Computed values

We ran HSE on a (0001)-cut slab of CoPd (film thickness ~8 Å, {111}-oriented with respect to the parent cubic axes) (remark: doubtful: the run may have ended in a false, metastable or unconverged electronic or spin state) and found that its density of states within about 0.2 eV of the Fermi energy is 0.237 states/eV per atom, its spin polarization near the Fermi level is -10.37 % and its maximum atom-resolved spin moment is 2.276 Bohr magnetons.
We ran rVV10 on iodine at the tellurium position (I$_{\mathrm{Te}}$) in hexagonal InGaSTe [P$\bar{6}$m2] (1 of 8 replaced) (remark: doubtful) and found that its substitutional energy is -0.2 eV.